Simulation summary

gas-phase reaction Hf(N(CH3)2)3Cp + SiH(NH2)3 → HfH(N(CH3)2)2Cp + Si(NH2)3(N(CH3)2), second reactant: a molecular model of a hydride on nitride; surface modeled: silicon nitride
functional: PBE0-D3(BJ)//ωB97X-D3(BJ)
remark: not checked against measurements
transition-state enthalpy at 298 K (relative to the separated reactants, singlet path, step 2 of 2): 24.5 kJ/mol

methylated amorphous SiO2 with 2.8 Si-CH3/nm² and 1.4 OH/nm² (model of SiOCH), reaction OH* + pyrrole → NC4H4* + H2O, slab cell with a surface area of 1.45 nm²
functional: ωB97M-V//r²SCAN+rVV10
remark: r2SCAN+rVV10 missed its lab check on barriers; one patch of a glass that a learned potential made; the slab may have a lower form
activation barrier (from the adsorbed state): 2.09 eV
transition-state energy (relative to the separated reactants): 1.38 eV

fcc Rh(111) / 1 atomic plane of bcc W(110) / fcc Rh(111) junction, bottom layer first, near-coincidence cell with 6, 5 and 6 surface unit cells, strain no more than 2.6%, twist angles between neighbouring crystals' close-packed directions θ1 = 19°, θ2 = 19°, leads mutually twinned
functional: DFT (r2SCAN)
remark: an idealized interface; a layer is distorted or partly rebuilt
interlayer spacing (between the lower Rh and the W): 2.17 Å
shortest Rh-W distance (between the lower Rh and the W): 2.62 Å

3C-silicon carbide [F-43m, no. 216], tin-on-silicon substitution (SnSi), best-case growth conditions for incorporation, μ_Sn = 0 eV and μ_Si = -0.59 eV with the elemental standard states as zero
functional: r²SCAN with HSE06 band edges
remark: not checked against measurements
formation energy with Fermi level at valence band top (charge 0): 2.45 eV
formation energy with Fermi level in mid gap: 2.45 eV

Sn + Hf system (two neutral atoms in free space), best candidate found for the electronic ground state
functional: scalar-relativistic r²SCAN
energy of the next electron configuration found above the lowest (1 Å apart): 0.30 eV
energy of the next electron configuration found above the lowest (1.1 Å apart): 0.19 eV
energy of the next electron configuration found above the lowest (1.2 Å apart): 0.03 eV
energy of the next electron configuration found above the lowest (1.3 Å apart): 0.26 eV
energy of the next electron configuration found above the lowest (1.4 Å apart): 0.21 eV
energy of the next electron configuration found above the lowest (1.5 Å apart): 0.07 eV

EtCp + O → cyclo[C(CHCH3)CHCHCHCH] + OH (all species adsorbed on Mo(110))
functional: rev-vdW-DF2
C-H distance in the transition state (breaking bond): 1.59 Å
H-O distance in the transition state (forming bond): 1.18 Å
magnitude of the transition state's imaginary frequency (rigid slab): 1153 cm-1
net Bader charge on the adsorbate in the transition state: -1.86 e
zero-point correction to the forward barrier: -0.18 eV

one F atom replacing one O atom in amorphous In-Ga-Zn oxide (In:Ga:Zn atomic ratio 4:1:1), oxygen site, original nearest neighbors: Ga 2.07 Å, In 2.18 Å, In 2.19 Å, In 2.20 Å
functional: DFT (r2SCAN)
remark: a learned potential made the glass; not checked against measurements; one site in one model
reaction energy of filling the O vacancy (negative if favourable) (from ½F2, charge +2 when empty and +1 when filled, Fermi level at the conduction band minimum): -4.22 eV

surface-bound CO2 on (001)-oriented, Mo/N-terminated beta-phase Mo2N
functional: rev-vdW-DF2
remark: this method missed its lab check on binding energies
harmonic free energy of adsorption at 10 Pa (200 °C): -0.73 eV
harmonic free energy of adsorption at 10 Pa (300 °C): -0.48 eV
harmonic free energy of adsorption at 10 Pa (400 °C): -0.23 eV